Calculated properties

Within r2SCAN+rVV10, rock-salt KF(100)/hexagonal MoS2(0001) is found to have a work of separation of 0.255 J/m², a shortest distance across of 3.38 Å and an interface dipole of -0.326 eV.